Calculated properties

| compound | symmetry | case | functional | magnetic moment per atom [μ_B/atom] |
|---|---|---|---|---|
| CrNiSe₂ | P3̄m1, no. 164 | +0.8% uniaxial strain along [1-100] | WC | 0.56 |
| CrGeO₃ | R3̄, no. 148 | - | LAK | 0.00 |
| RbSrCoO3 | Cmce | - | r2SCAN | 0.00 |
| ReAg₂Cl₆ | R3̄, no. 148 | -1.6% biaxial strain in the (0001) plane | HSE06@PBE | 0.33 |
| Li₂CoMn₃O₈ | R3m, no. 160 | - | PBEsol+U | 0.43 |
| Mn₂FeNi | P4/mmm, no. 123 | -2.25% uniaxial strain along [110] | r2SCAN | 2.15 |
| MnFeCo₃Ni₃ | P4mm, no. 99 | - | PBE | 1.52 |
| CaMn₂Sb₂ | P3̄m1, no. 164 | at 6 GPa | PBEsol | 0.00 |
| MnCoNi6 | P4/mmm | +4.5% shear strain between [100] and [001] | WC | 1.12 |
| PdNi2 | Immm | - | PBEsol | 0.55 |
| Mn₃ZnTe₄ | P4̄3m, no. 215 | on the lattice of ZnCd3Te4 | r2SCAN | 1.88 |
| manganese monoxide (MnO) | Pmc2₁, no. 26 | - | PBEsol | 0.00 |